Simulation summary

Formula, Symmetry, System, Method, Remark, Result
Mg-substituted wurtzite ZnS (16.7% cation-site substitution), -, "stress-free, Zn40Mg8S48 SQS supercell, one configuration", DFT-PBEsol, not checked against measurements, kt² 0.7 %
(101) surface of α-cristobalite SiO2 with 4.9 fluorine atoms per square nanometer, -, "etch step (*O)SiF3 + CF3(g) → *O• + SiF3(CF3)(g) (CF3• breaking the last Si-O back bond, from the Si side; once the site has reacted with 2 HF), in-plane cell area of 1.63 nm²", HSE06-D3(BJ)//r²SCAN+rVV10, this method missed its lab check on barriers; a lower path may exist; semilocal DFT tends to lower or remove radicals' barriers, "barrier height ΔE‡ above the adsorbed pre-reaction complex 2.73 eV; ETS (relative to separated reactants) 2.63 eV; Ea,rev (from adsorbed products) 0.33 eV; overall energy barrier (largest increase from any state to a subsequent one, including desorption) 2.77 eV"
N on O's site near the interface of SiO2 on Si3N4, -, "1.4 Å into the amorphous SiO2 from interface 2, at a site bonded to 2 Si, Fermi level at the VBM of amorphous Si3N4, against N2 molecules and O2 molecules", DFT-HSE06, one site in one model; not checked against measurements, E_f (q = +1) 4.84 eV; E_f (q = 0) 5.05 eV; E_f (q = -1) 6.29 eV
interstitial O near the interface of amorphous HfO2 on amorphous InGaZn4O7, -, "0.5 Å into the amorphous InGaZn4O7 from interface 1, bonded to 2 O at charge +2, bonded to 2 Hf + 1 Zn at charge -2", TASK, one site in one model; the glass itself may hold the carrier; the defect moves or rebonds away from this site; its depth differs with its charge; the same calculation in HSE06 missed its lab check, thermodynamic transition level ε(+2/0) relative to the valence band maximum of amorphous InGaZn4O7 0.11 eV
amorphous indium gallium zinc oxide with an atomic ratio of In:Ga:Zn = 5:1:6, -, "O atom (bonded to 3 In and 1 Zn; 2.58 Å from the defect) at an O vacancy holding one H (charge -1; as H on metal; the missing O was bonded to 2 In and 1 Ga; nearest metals Ga at 1.6 Å, In at 1.7 Å, In at 2.4 Å, Zn at 3.3 Å and Zn at 3.7 Å)", HSE06 on r²SCAN geometries, "such values missed their lab check; a learned potential made the glass; it may ionize in a larger cell; metals trap two of the electrons, and in HSE06 such forms are almost never as stable as charge +1", ¹⁷O quadrupole coupling constant (C_Q) 3.64 MHz
Si, -, "nearest-neighbor S_Si–Zn_Si pair, charge +1, spin 1/2, about Cs symmetry, nucleus: Si with 3 Si at 2.33 to 2.35 Å and 1 Zn at 2.34 Å, 3.97 Å from the atom with the most spin", PBEsol on HSE06 geometries, probably depends on the cell's size, ∫(ρ↑ − ρ↓) dV over the atom's Voronoi cell 0.009 electrons
Au_i in amorphous Ti38B25N37, -, "seeded in the largest open-volume sites and relaxed, site-averaged", DFT-r2SCAN, this method missed its lab check; a learned potential made the glass; single hops understate the barrier to diffusion, "activation energy of the lowest-barrier elementary jump 1.24 eV; E_sol(TS) of the lowest-barrier hop, ref. bulk Au 3.22 eV"
low-k organosilicate glass (SiCOH) with a 1:1 CH3:Si ratio (Si22C22O33H66 supercell), -, "reaction Si-CH3 + CH3OH → Si-OCH3 + CH4 of one molecule with one Si-CH3 bond, at a typical Si–C linkage of 1.86 Å, target Si bonded to 2 O and 2 C, leaving C to 3 H and 1 Si, with Si–C–X angles of 110°, 111° and 112°", PBE0-D3(BJ) on r²SCAN+rVV10 geometries, the glass is a bond-switching model, theoretical zone-center band gap of the bare supercell before adding the molecule 7.65 eV; theoretical supercell band gap at Γ with the unreacted molecule nearby 7.45 eV; theoretical E_LUMO − E_HOMO at Γ for the TS cell 7.03 eV; theoretical zone-centre energy gap of the cell at the product geometry 7.81 eV
hexagonal La2O3, -, Mg_La center, r²SCAN with HSE06 band edges, this method missed its lab check, most positive stable charge state 1 e; lower end of the stable charge-state range -1 e
polar orthorhombic HfO2 (space group Pca2_1) with 3.12% of the cations replaced by Al and 3.12% by P, -, "no applied stress, one quasirandom Hf30AlPO64 supercell, single-domain homogeneous reversal by way of the T phase (P4_2/nmc)", DFT-r2SCAN, not checked against measurements; a more distorted form of the stress-free polar phase is lower; the tetragonal structure is distorted, "switching barrier Eb 50.9 meV per formula unit; E_reversed − E_initial (dopants fixed in place) -10.7 meV per formula unit; c-axis spontaneous polarization, half the polarization change on switching 42.2 μC/cm2"
one Ta adatom on freestanding perfect 1H-WSe2 monolayer with the in-plane lattice expanded by 6% biaxially, -, at the transition state for crossing the sheet, r²SCAN+rVV10, the spin state depends on the k-mesh, Ta magnetic moment (Hirshfeld) 2.27 Bohr magnetons; total spin moment M_tot 3 Bohr magnetons
Ge, -, "nearest-neighbor Ga_Ge–S_Ge pair, at the measured lattice, charge 0, spin 1/2, about C3v symmetry, nucleus: Ge with 4 Ge at 2.45 to 2.46 Å, 9.78 Å from the atom with the most spin, mean of 3 alike", DFT-HSE06, "the cell is far too small for this state; sensitive to the k-mesh; rough, as it's sensitive to the k-mesh; the isotropic part lacks core polarization", ⁷³Ge principal hyperfine coupling constant of smallest magnitude -6.48 MHz; ⁷³Ge principal hyperfine coupling constant of intermediate magnitude -6.49 MHz; principal component of A(⁷³Ge) with the largest absolute value -6.78 MHz
SnF4 (bulk), I4/mmm, etch reaction SnF4(s) + 3 Hdmae(g) → SnF(dmae)3(g) + 3 HF(g) (dmae = 2-dimethylaminoethoxide), rev-vdW-DF2//r²SCAN+rVV10, only r2SCAN+rVV10 has a lab check's verdict, energy of the overall reaction per atom removed 0.81 eV
amorphous phase of GeS2, -, "one Cl2 molecule, at the transition state in the bottleneck of one simulation cell, centered 1.77 Å from the nearest atom of the unperturbed glass, shortest contact Cl···S 3.04 Å", r²SCAN+rVV10, "a learned potential made the glass; for the intact gas, which may also react with the glass; the gas reacts beyond the saddle; the barrier is only a lower bound for its path", highest harmonic vibrational wavenumber of the guest in the rigid glass 500 cm^-1; 2nd highest harmonic frequency of the guest (host atoms fixed) 150 cm^-1; 3rd highest harmonic vibrational wavenumber of the guest in the rigid glass 110 cm^-1; 4th highest harmonic frequency of the guest (host atoms fixed) 100 cm^-1; 5th highest harmonic frequency of the guest (host atoms fixed) 50 cm^-1
BaZrO3, Pm-3m, "cubic perovskite structure, in tension along [111], other stresses relaxed", DFT-PBEsol, -, true stress at 1% tensile strain 2.15 GPa; true stress at 2.5% tensile strain 5.24 GPa; true stress at 5% tensile strain 10.1 GPa
"regular As-As bond + 2 H, near the Al2O3/GaAs(001) interface, As-terminated", -, "1.0 Å deep in GaAs, interface 1, top As-terminated GaAs(001)/Al2O3 interface", DFT-r2SCAN, one site in one model; not checked against measurements, binding energy (positive if bound) relative to 2 separate atoms of interstitial H 7.3 Å into the GaAs (Fermi level at the VBM of GaAs) 1.76 eV; binding energy (positive if bound) relative to 2 separate atoms of interstitial H 7.3 Å into the GaAs (Fermi level at mid-gap of GaAs) 2.61 eV; binding energy (positive if bound) relative to 2 separate atoms of interstitial H 7.3 Å into the GaAs (Fermi level at the CBM of GaAs) 2.51 eV
non-crystalline In-Zn oxide of metal composition In:Zn = 5:1, -, "O atom (bonded to 3 In; 2.70 Å from the defect) at interstitial H (charge +1; as a hydroxyl; nearest metals In at 2.6 Å, In at 2.7 Å, In at 2.7 Å, In at 2.8 Å and In at 2.8 Å)", HSE06 on r²SCAN geometries, such values missed their lab check; a learned potential made the glass, ¹⁷O quadrupole coupling constant (C_Q) 5.14 MHz
short-circuited Pt(001)/BaTiO3(001)/Pt(001) capacitor with a tetragonal P4mm film, -, "17 cation planes (BaO termination), fcc Pt in-plane strained to match the film, abrupt single-domain, top-side terminal cations entirely replaced by Pb, P down with the top interface on its tail side", LDA on r²SCAN+rVV10 geometries, the same calculation in HSE06 missed its lab check, n-type SBH (polarization away from the interface) 0.64 eV; electron barrier height for polarization directed toward the interface 0.85 eV; EF − EV at the interface that the polarisation points away from 1.15 eV; hole barrier Φh at the interface with positive bound polarization charge 0.93 eV
a single Hf adatom on Re(0001), -, -, transition-state theory on r²SCAN+rVV10, this method missed its lab check on barriers, single-path hopping rate in the most favourable direction at 25 °C 2.1e+07 s⁻¹; single-path hopping rate in the most favourable direction at 100 °C 2e+08 s⁻¹; single-path hopping rate in the most favourable direction at 250 °C 2.6e+09 s⁻¹; single-path hopping rate in the most favourable direction at 400 °C 1.1e+10 s⁻¹
NiSi2, "Fm-3m, cubic", "F_i center, lowest-energy site, F coordinated by 8 Si and 6 Ni, F from HF with H2 as by-product", DFT-r2SCAN, not checked against measurements, E_sol (no ZPE) 2.53 eV; solution energy E_sol including zero-point energy 2.45 eV
monoclinic ZrO2, -, "Ga_Zr center, charge +2, spin 3/2, about C1 symmetry, nucleus: O with 1 Ga at 2.17 Å and 2 Zr at 2.29 to 2.36 Å, with the most spin", DFT-HSE06, "a lower, rearranged state exists", ¹⁷O hyperfine coupling (Axx + Ayy + Azz)/3 -17.4 MHz; A_dip(¹⁷O) (A∥ = A_iso + 2A_dip) -42.6 MHz; CQ(¹⁷O) -14.1 MHz; EFG asymmetry (Vxx − Vyy)/Vzz 0.20; ∫(ρ↑ − ρ↓) dV over the atom's Voronoi cell 0.929 electrons; s-projected spin magnetization within the atom's PAW sphere 0.013 electrons
"initially bare m-WO3(001) at an oxygen replacement density of 3.7 nm⁻², with 2 Br taking the place of each O", -, cell area 1.08 nm², HSE06//r²SCAN+rVV10, -, "modification-induced vacuum level shift, measured against the potential deep inside the slab 0.12 eV"
non-crystalline Ga-Zn oxide of metal composition Ga:Zn = 2:1, -, "O atom (bonded to 1 Ga and 2 Zn; to 2 Ga and 2 Zn without the defect; 3.55 Å from the defect) at interstitial H (charge -1; as a hydroxyl; nearest metals Zn at 2.3 Å, Ga at 2.4 Å, Zn at 2.9 Å, Ga at 2.9 Å and Ga at 3.1 Å)", HSE06 on r²SCAN geometries, such values missed their lab check; a learned potential made the glass; metals trap two of the electrons; includes a lasting rearrangement of the glass, ¹⁷O quadrupole coupling constant (C_Q) -4.33 MHz
oxygen-vacancy–fluorine complex near the interface of an amorphous Al2O3 film on amorphous SiO2, -, 2.6 Å into the a-Al2O3 from interface 1, DFT-r2SCAN, one site in one model; a metastable level in HSE06; the glass itself may hold the carrier; includes a wider rearrangement of the stack; the same calculation in HSE06 missed its lab check, thermodynamic transition level ε(0/-1) relative to the valence band maximum of amorphous Al2O3 3.50 eV
"SiH2Cl2(ads) → SiH2Cl(ads) + Cl(ads) on Si-terminated Mo3Si(110), PF3-precovered at 3.7 nm⁻²", -, A = 1.35 nm², rev-vdW-DF2, "not checked against measurements; the layer rearranges into a higher form than its reference, and a lower one may exist; an adsorbed state may be short-lived", reaction energy at infinite separation of the adsorbed species -0.25 eV
amorphous HfO2 with 6.7 OH per nm², -, "Si atom (bonded to F and 3 C) of intact adsorbed SiMe3F, coverage 0.84 per nm²", PBEsol ΔSCF on r²SCAN+rVV10 geometries, "its lab check passed, but had no case like this; one small patch, and a learned potential made the glass", "Si 2p3/2 core ionization energy (relative to the vacuum level of the surface with no adsorbate, calibrated using one experimental peak) 106.48 eV"
a Ga vacancy with added 2 H near the interface of pseudomorphic Al0.25Ga0.75N on GaN(0001), -, "4.2 Å into the Al0.25Ga0.75N from interface 1, the Ga face, (0001), of GaN against Al0.25Ga0.75N", TASK, one site in one model; shallow levels aren't counted; a broken-symmetry spin state, "q(EF = E_VBM), GaN 1 e; charge state with the lowest formation energy for EF at the CBM of GaN -1 e"
non-crystalline In-Ga oxide of metal composition In:Ga = 1:5, -, "O atom (bonded to 3 Ga at 1.83 to 1.91 Å) (the lower in coupling of 2 such), melt-quench model no. 7, without defects", r²SCAN with semicore states, such values missed their lab check; a learned potential made the glass, ¹⁷O quadrupole coupling constant (C_Q) 4.61 MHz
Mo(110)/amorphous Al2O3/Mo(110) stack, -, Al atom (bonded to 5 O at 1.80 to 1.99 Å; 5.0 Å into the amorphous Al2O3 from the electrode's outer plane) in a stack, r²SCAN ΔSCF, "atoms' shifts narrowly missed their lab check; one small model of the interface; the stack has a lower, rebuilt form; the oxide's binding energies are probably too high", "Al 2p BE (vs. EF, calibrated to one measured line) 75.49 eV"
4H-SiC, P63mc, "Al on Si's site next to interstitial C, 4H polytype, charge +3, Cs symmetry, local vibrational mode: the 6th highest of 7 found about its light atoms, mostly of atoms other than the defect's C and Al, in a phonon gap", DFT-r2SCAN, "its lab check passed, but had no case like this; further local modes may be missing", harmonic vibrational frequency 657 cm^-1
HfN, Fm-3m, "free-standing 1.02 nm diameter [100] nanowire, 32 atoms per repeat, as Hf16N16, 300 K, current along the wire", PBEsol + non-self-consistent spin-orbit coupling on rescaled r²SCAN geometries, not checked against measurements, ballistic conductance Gb 10.0 G₀; area-normalized ballistic conductance 0.967 ×10¹⁵ S/m²; ballistic conductance per unit area relative to bulk 0.921; conductivity normalised by its bulk value at the same constant τ 0.519
gas-phase insertion TaH3Cp2 + SiCl2 → TaH2(SiHCl2)Cp2, -, -, ωB97M-V//ωB97X-D3(BJ), this method missed its lab check on activation energies, activation enthalpy at 298 K relative to the separated reactants on the singlet surface -47.4 kJ mol⁻¹